Simulation summary

Calculations on interstitial O near the Al2O3/Ga-terminated GaAs(001) interface (2.4 Å into the GaAs from interface 2, the lower cation-terminated (001) face of GaAs against Al2O3, bonded to 1 As + 1 Ga at charge 0, bonded to 4 Ga at charge -2, Fermi level at the VBM of GaAs, against O2 molecules) with HSE (remark: one site in one model; its depth differs with its charge; not checked against measurements) yield a defect formation energy E_f for q = -1 of 1.45 eV and a defect formation energy E_f for q = -2 of 1.59 eV.

Calculations on a ruthenium-for-magnesium substitution (RuMg) in ordered Mg0.5Zn0.5O [Pmc21] (chemically ordered alloy, growth conditions giving the lowest formation energy, Δμ(Ru) = 0 eV, Δμ(Mg) = -4.15 eV with respect to elemental Ru and Mg) with r2SCAN with HSE06 band edges (remark: the host itself is unstable; the chemical potentials are unsure; an unsure finite-size correction; not checked against measurements) yield an E_form at the VBM (q = +3) of -2.40 eV.

With optB88-vdW on rev-vdW-DF2 geometries, we obtain for an ordered monolayer of the alcohol C18H38O (R-OH → RO* + H*, R = octadecyl, H* on a surface anion) on bare monoclinic ZrO2(001) substrate (packing density 3.73 molecules/nm², 1 per supercell) (remark: this kind of calculation missed its lab check; such changes were mostly too negative; the surface may rebuild to a lower form) a work function change upon coating (vacuum level shift, no band bending) of -1.34 eV.

With HSE06 (partly with r2SCAN force constants) + T-matrix, we obtain for a substitutional niobium atom (NbC) in diamond (C) (charge state +1, Nb relaxed off-center) (remark: not checked against measurements; from a small supercell, whose images affect the defect strongly) a lowest frequency of resonant phonon scattering, identified from phase shifts, sharp or broad of 7.2 THz.

With r2SCAN on HSE06 geometries, we obtain for the titanium-zirconium pair (TiHf–ZrHf) in baddeleyite-type HfO2 (charge +1, spin 1/2, about C1 symmetry, nucleus: O with 1 Ti at 2.06 Å, 1 Zr at 2.24 Å and 1 Hf at 2.27 Å, with the most spin) (remark: in a test radical the isotropic part was over 25% off the all-electron value) an isotropic hyperfine interaction with the oxygen-17 nucleus of -83.5 MHz and an electron–nuclear dipolar coupling constant T for ¹⁷O (A∥ = A_iso + 2T) of -104 MHz.

With LAK on r2SCAN geometries, we obtain for an O atom (bonded to 2 In, 1 Ga and 1 Zn; 3.84 Å from the defect) at an O vacancy holding one H (charge -1; as H on metal; the missing O was bonded to 1 In, 1 Ga and 1 Zn; nearest metals Ga at 1.8 Å, Zn at 1.9 Å, Zn at 2.5 Å, In at 2.7 Å and Ga at 3.6 Å) in amorphous InGaZnO_x (In/Ga/Zn molar ratio 2/1/2) (remark: such values missed their lab check; a learned potential made the glass; it may ionize in a larger cell; metals trap two of the electrons, and in HSE06 such forms are almost never as stable as charge +1) a NQCC C_Q for ¹⁷O of -2.98 MHz.

Calculations on the aqueous cleavage of the Si-Ge bond of SiF3-Ge(GeH3)3 (a cluster model of SiGe) by F⁻ (3 further explicit waters, etchant at 1 mol/L, associative path) with ωB97M-V/C-PCM//B3LYP-D4 (remark: this method missed its lab check; rough, as its top isn't a saddle; ωB97M-V's barriers for Ge and SiGe are far above those from measured etch rates) yield an effective activation Gibbs energy at 25 °C (maximum rise above the lowest preceding minimum, reactants included) of 36.7 kJ/mol and a per-bond log10 TST rate (rate in s⁻¹) for 1 M etchant at T = 25 °C of 6.4.

Calculations on an osmium-for-gallium substitution (OsGa) in wurtzite GaN [P63mc] (charge 0, spin 1/2, about Cs symmetry, nucleus: Ga with 4 N at 1.93 to 1.95 Å, 3.13 Å from the atom with the most spin, mean of 2 alike) with DD-PBE0 on HSE06 geometries (remark: the isotropic part lacks core polarization) yield a gallium-69 contact hyperfine constant of -34.5 MHz and an axial hyperfine coupling constant b of ⁶⁹Ga (with A∥ = a + 2b) of 3.12 MHz.

With HSE, we obtain for the sulfur-vacancy pair (SN–VAl) in wurtzite AlN [P63mc] (charge 0, spin 1, about Cs symmetry, nucleus: N with 4 Al at 1.89 to 1.90 Å, 2.9 Å from the atom with the most spin, mean of 2 alike, the higher in isotropic coupling's size of 2 such) a ¹⁴N Fermi contact hyperfine constant of 2.07 MHz, a ¹⁴N dipolar HFCC A_dip (A∥ = A_iso + 2A_dip) of 1.12 MHz, a ¹⁴N nuclear quadrupole coupling constant of 0.11 MHz, a quadrupolar asymmetry parameter η_Q of 0.73, an integrated spin magnetization in the atom's Voronoi volume of 0.037 electrons and an integrated s spin density inside the atomic PAW sphere of 0.002 electrons.

Calculations on an F atom (bonded to Ti of the surface; one of 3 alike) of reacted SF4 (split into S (on Si and Ti), 3 × F (on Ti) and F (on Si and Ti)) on clean C54-TiSi2(001) slab (surface concentration Γ = 0.64 nm⁻²) with PBEsol ΔSCF on r2SCAN+rVV10 geometries (remark: its lab check passed, but had no case like this; the thin slab distorts; the surface is metastable, as it has a lower form; other products may be lower) yield a F 1s core-level binding energy relative to E_F (calibrated against one experimental peak) of 683.77 eV.

Calculations on amorphous Ti37Al27C36 with one added Si atom (initially placed in the largest voids and relaxed, averaged over sites) with PBEsol on r2SCAN geometries (remark: the same calculation in r2SCAN missed its lab check; a learned potential made the glass; an estimate, as the glass settled further at some sites; single hops understate the barrier to diffusion) yield a saddle-point energy of the lowest-barrier hop relative to bulk Si of 1.31 eV.

Calculations on an In atom (with a share of the trapped electrons; neighbours O at 2.20, 2.26, 2.28 and 2.36 Å; nearest metal In at 2.95 Å; 1.86 Å from the defect) at an O vacancy holding one H (charge -1; as H on metal; the missing O was bonded to 1 In, 1 Ga and 1 Zn; nearest metals In at 1.9 Å, Ga at 2.0 Å, Zn at 2.4 Å, In at 2.5 Å and Ga at 3.0 Å) in amorphous InGaZnO_x (In/Ga/Zn molar ratio 3/2/1) with r²SCAN (remark: such values missed their lab check, which had only other elements; a learned potential made the glass; it may ionize in a larger cell; metals trap two of the electrons, and in HSE06 such forms are almost never as stable as charge +1; includes a lasting rearrangement of the glass; the sign means little, as η is near 1) yield a C_Q(¹¹⁵In) of -220 MHz and a η_Q of 1.

With TASK on r2SCAN+rVV10 geometries, we obtain for a shorted capacitor of polar (Pca21) Hf0.5Zr0.5O2 (001) between Ti-ended TiN(111) electrodes (8 cation planes thick, ordered alloy, rock-salt TiN strained to fit the film, abrupt single-domain model, polarization counted from cubic fluorite, with Y in place of all the outermost cations and 1/2 O removed for each outermost cation at its top interface, polarized toward the top interface) (remark: the same calculation in HSE06 missed its lab check) an n-type SBH (polarization away from the interface) of 1.05 eV, an E_C − E_F at the interface that the polarisation points towards of 0.59 eV, a hole barrier height for polarization directed away from the interface of 4.27 eV and a hole Schottky barrier height with polarization pointing toward the interface of 4.74 eV.

With DFT-LDA, we obtain for a bilayer of GaSe-type Ga2SSe (Se-Ga-Ga-S from the bottom) on ZrS2 in AbC AbbA stacking (site order bottom to top, uppercase = anion, coherently strained layers) (remark: not checked against measurements) a valence band edge referenced to the upper vacuum level of -6.139 eV and an E_CBM w.r.t. the vacuum above the top surface of -5.648 eV.

With RPBE, we obtain for NiGe [Pnma] (MnP prototype, b < a < c setting, [010] tensile loading, other stresses relaxed to zero) a true stress at 15% tensile strain of 11.7 GPa, a true stress at 16.2% tensile strain of 12.3 GPa, a true stress at 17.5% tensile strain of 12.2 GPa and a true stress at 20% tensile strain of 7.56 GPa.

Calculations on Co substituting for Si at the tetragonal MoSi2(110)/Ti-terminated TiN(111) coincidence interface (most open Si site, solute density 1/0.71 nm⁻², coincidence cell 4:9, twist 0.1°, ε(TiN) = 0.9%, 0.6%) with r²SCAN (remark: not checked against measurements; an idealized interface, with no sites tried inside the TiN) yield a solute segregation energy, referenced to a substitutional site in bulk MoSi2 (negative values favour segregation) of -0.92 eV.